Computed values

low-density amorphous InGaZnO4 (4.75 g/cm³), Ga atom (bonded to 4 O; 3.85 Å from the defect) at an O vacancy (charge +2; the missing O was bonded to 2 In and 1 Ga; nearest metals In at 2.1 Å, In at 2.3 Å, Ga at 2.7 Å, Ga at 3.3 Å and Ga at 3.9 Å); r2SCAN meta-GGA (remark: not checked against measurements; a learned potential made the glass; without the cell's charged background, about 0.2 eV higher per unit of positive charge; with the core hole its sign may differ); initial-state ΔBE(Ga 1s) vs. the Ga mean in the defect-free film: 0.07 eV; defect-induced initial-state shift in the Ga 1s binding energy of the same atom: 0.04 eV
amorphous-phase Ga2O3, Ga atom (bonded to 5 O; 2.51 Å from the defect) at interstitial H (charge -1; as a hydroxyl; nearest metals Ga at 2.5 Å, Ga at 2.5 Å, Ga at 2.8 Å, Ga at 3.0 Å and Ga at 3.0 Å); r2SCAN meta-GGA (remark: not checked against measurements; a learned potential made the glass; metals trap two of the electrons, and in HSE06 such forms are almost never as stable as charge +1; includes a lasting rearrangement of the glass; without the cell's charged background, about 0.2 eV higher per unit of positive charge; with the core hole its sign may differ); initial-state ΔBE(Ga 1s) vs. the Ga mean in the defect-free film: -0.27 eV; defect-induced initial-state shift in the Ga 1s binding energy of the same atom: -0.19 eV
amorphous In-Ga-Zn oxide (In:Ga:Zn = 1:3:2), Ga atom (bonded to 4 O; 2.39 Å from the defect) at an O vacancy holding two H (charge +2; as one H on metal and a hydroxyl; the missing O was bonded to 2 Ga and 1 Zn; nearest metals Ga at 1.9 Å, Ga at 2.0 Å, Zn at 2.9 Å, Ga at 3.3 Å and Ga at 3.3 Å); r2SCAN meta-GGA (remark: not checked against measurements; a learned potential made the glass; without the cell's charged background, about 0.2 eV higher per unit of positive charge; with the core hole its sign may differ); initial-state ΔBE(Ga 1s) vs. the Ga mean in the defect-free film: 0.49 eV; defect-induced initial-state shift in the Ga 1s binding energy of the same atom: 0.75 eV
a-InGaZnO (In:Ga:Zn = 1:2:1), Ga atom (bonded to 4 O; to 5 O without the defect; 2.49 Å from the defect) at an O vacancy (charge 0; the missing O was bonded to 1 In, 2 Ga and 1 Zn; nearest metals In at 1.4 Å, Ga at 1.8 Å, Zn at 2.5 Å, Ga at 2.5 Å and Ga at 3.5 Å); r2SCAN meta-GGA (remark: not checked against measurements; a learned potential made the glass; with the core hole its sign may differ); initial-state ΔBE(Ga 1s) vs. the Ga mean in the defect-free film: 0.05 eV; defect-induced initial-state shift in the Ga 1s binding energy of the same atom: 0.25 eV
a-In-Ga-O (cation ratio In:Ga = 1:5), Ga atom (neighbours O at 1.80, 1.83, 1.93 and 1.96 Å; nearest metal Ga at 2.91 Å; 2.04 Å from the defect) at an O vacancy (charge +2; the missing O was bonded to 3 Ga; nearest metals Ga at 2.0 Å, Ga at 2.2 Å, Ga at 2.3 Å, Ga at 3.2 Å and Ga at 3.9 Å); r2SCAN meta-GGA (remark: not checked against measurements; a learned potential made the glass; without the cell's charged background, about 0.2 eV higher per unit of positive charge; with the core hole its sign may differ); initial-state ΔBE(Ga 1s) vs. the Ga mean in the defect-free film: 0.63 eV; defect-induced initial-state shift in the Ga 1s binding energy of the same atom: 1.00 eV
amorphous In-Ga-Zn oxide (In:Ga:Zn = 2:2:1), Ga atom (bonded to 5 O; 2.74 Å from the defect) at interstitial H (charge -1; as H on metal; nearest metals Ga at 1.6 Å, In at 1.9 Å, Ga at 2.7 Å, Zn at 3.1 Å and Ga at 3.2 Å); r2SCAN meta-GGA (remark: not checked against measurements; a learned potential made the glass; usually not the lowest form at this charge; without the cell's charged background, about 0.2 eV higher per unit of positive charge; with the core hole its sign may differ); initial-state ΔBE(Ga 1s) vs. the Ga mean in the defect-free film: -0.47 eV; defect-induced initial-state shift in the Ga 1s binding energy of the same atom: -0.08 eV
amorphous Ga-Zn oxide (Ga:Zn = 5:1), Ga atom (bonded to 4 O and 1 H; to 4 O without the defect; 1.72 Å from the defect) at interstitial H (charge -1; as H on metal; nearest metals Zn at 1.7 Å, Ga at 1.7 Å, Zn at 3.1 Å, Ga at 3.2 Å and Zn at 3.2 Å); r2SCAN meta-GGA (remark: not checked against measurements; a learned potential made the glass; usually not the lowest form at this charge; includes a lasting rearrangement of the glass; without the cell's charged background, about 0.2 eV higher per unit of positive charge; with the core hole its sign may differ); initial-state ΔBE(Ga 1s) vs. the Ga mean in the defect-free film: -0.02 eV; defect-induced initial-state shift in the Ga 1s binding energy of the same atom: -0.11 eV
a-Ga-Zn-O (cation ratio Ga:Zn = 2:1), Ga atom (neighbours O at 1.83, 1.87 and 1.94 Å; H at 1.56 Å; nearest metal Zn at 2.85 Å; 1.56 Å from the defect) at an O vacancy holding two H (charge 0; as two H on metals; the missing O was bonded to 3 Ga; nearest metals Ga at 1.6 Å, Ga at 2.2 Å, Ga at 3.1 Å, Zn at 3.2 Å and Ga at 3.3 Å); r2SCAN meta-GGA (remark: not checked against measurements; a learned potential made the glass; with the core hole its sign may differ); initial-state ΔBE(Ga 1s) vs. the Ga mean in the defect-free film: 0.31 eV; defect-induced initial-state shift in the Ga 1s binding energy of the same atom: 0.24 eV